| Formula | System | Method | Remark | Result |
|---|---|---|---|---|
| V_O in a-In-Ga-Zn-O (In:Ga:Zn = 2:1:1) | independent structural model 2 with 171 atoms | DD-PBE0 + transition-state theory with r²SCAN prefactors | a learned potential made the glass; not checked against measurements; corrected for the glass's own relaxation | log₁₀(D / cm² s⁻¹) in charge state +2 at 100 °C -17.3; log₁₀(D / cm² s⁻¹) in charge state +2 at 200 °C -13.7; log₁₀(D / cm² s⁻¹) in charge state +2 at 300 °C -11.4 |
| H_i in a-Sn-Zn-O (Sn:Zn = 1:2) | sample-averaged | r²SCAN + transition-state theory | a learned potential made the glass; the activation energy is too high, to judge by measurements on In-Ga-Zn oxides | lg(D / cm² s⁻¹) at 100 °C, Fermi level at EC, with trapping at charge -1 -15.8; lg(D / cm² s⁻¹) at 200 °C, Fermi level at EC, with trapping at charge -1 -12.8; lg(D / cm² s⁻¹) at 300 °C, Fermi level at EC, with trapping at charge -1 -10.9; lg(D / cm² s⁻¹) at 400 °C, Fermi level at EC, with trapping at charge -1 -9.5 |
| interstitial H in loosely packed, low-density amorphous InGaZnO4 (5.24 g/cm³) | independent structural model 8 with 168 atoms | HSE06 + transition-state theory with r²SCAN prefactors | a learned potential made the glass; the activation energy is too high, to judge by measurements | log₁₀(D / cm² s⁻¹) in charge state +1 at 100 °C -19.4; log₁₀(D / cm² s⁻¹) in charge state +1 at 200 °C -15.9; log₁₀(D / cm² s⁻¹) in charge state +1 at 300 °C -13.6; log₁₀(D / cm² s⁻¹) in charge state +1 at 400 °C -11.9 |
| H at an interstitial site in amorphous In-Hf-Zn oxide (In:Hf:Zn = 3:1:2 at. ratio) | independent structural model 6 with 145 atoms | DD-PBE0 + transition-state theory with r²SCAN prefactors | a learned potential made the glass; the activation energy is too high, to judge by measurements on In-Ga-Zn oxides; corrected for the glass's own relaxation | log₁₀(D / cm² s⁻¹) in charge state +1 at 100 °C -23.5; log₁₀(D / cm² s⁻¹) in charge state +1 at 200 °C -18.7; log₁₀(D / cm² s⁻¹) in charge state +1 at 300 °C -15.6; log₁₀(D / cm² s⁻¹) in charge state +1 at 400 °C -13.4 |